| crystal | symmetry | case | method | result |
|---|---|---|---|---|
| MgSe<sub>3</sub>Sr<sub>2</sub> | P-3m1, No. 164 | same cell size and shape as Sr<sub>2</sub>MgS<sub>3</sub> | PET-OMAD-S (machine-learned potential) | shear modulus (Hill average) 36.22 GPa; Young's modulus (Hill average) 94.83 GPa; elastic constant C11 123.0 GPa; elastic constant C12 51.96 GPa; elastic constant C13 69.35 GPa; elastic constant C33 119.2 GPa |
| Ag<sub>6</sub>Ta<sub>7</sub> | R-3m, No. 166 | - | DFT (PBEsol) | volume 17 Å³ per atom |
| GaNiS<sub>8</sub>W<sub>4</sub> | F-43m, No. 216 | - | DFT (PBEsol) | volume 17 Å³ per atom |
| TaIrCo4 | F-43m | -0.75% biaxial strain in the (001) plane | DFT-LDA | magnetic moment 0.5 μB per atom |